DFT results

Formula & Case & Theory & Remark & Result \\
\hline
slab model of the tetragonal Hf$_{0.5}$Zr$_{0.5}$O$_2$ (001) surface (P42/nmc, free-standing, 6 cation layers) & indexed with a = 3.6 Å, b = 3.6 Å, c = 5.2 Å, alternating Hf/Zr layers, coverage of 2 NH$_3$ per 26 Å² surface cell on each side & r2SCAN+rVV10 & the same calculation in HSE06 missed its lab check; it may have no barrier to the lower form; sensitive to the arrangement of H; only metastable; the k-mesh can miss a band edge & ionisation energy (from the bulk band edge, mean of both faces) 4.68 eV \\
a free-standing (110) film of 8 cation layers cut from monoclinic (P21/c) ZrO2 & at +1.5% biaxial strain, bare & HSE06 on r2SCAN+rVV10 geometries & not checked against measurements; the k-mesh can miss a band edge & ionisation energy (mean of both faces) 6.79 eV; electron affinity (mean of both faces) 1.59 eV; theoretical band gap (counting any surface states) 5.19 eV \\
a free-standing (001) film of 8 cation layers cut from polar orthorhombic (Pca21) HfO2 & polar axis c, with 1 × (OH⁻ added on the positive face and H⁺ added on the negative face) per 26 Å² cell & r2SCAN+rVV10 & the same calculation in HSE06 missed its lab check; sensitive to the arrangement of H; the k-mesh can miss a band edge & ionisation energy (from the bulk band edge, polarization's positive face) 6.99 eV; ionisation energy (from the bulk band edge, polarization's negative face) 6.69 eV \\